Calculations on Al₄PtNi (P4/mmm) (superlattice with a 1 + 1 repeat) with DFT-r2SCAN yield a volume of 16.0 Å³/atom.